First-principles data

A free-standing 0.46 nm diameter [100] nanowire of W2N (I41/amd) (6 atoms per repeat, as W4N2, 300 K, current along the wire) was studied in PBEsol on rescaled r²SCAN geometries (remark: not checked against measurements; very sensitive to the Fermi level; run without spin, though it may be magnetic), where its ballistic conductance G<sub>b</sub> equals 1.79 G₀, its specific ballistic conductance G<sub>b</sub>/A equals 0.829 ×10¹⁵ S/m², its area-normalized ballistic conductance relative to bulk equals 0.904 and its ratio of electrical conductivity to that of the bulk for a common constant relaxation time equals 1.03.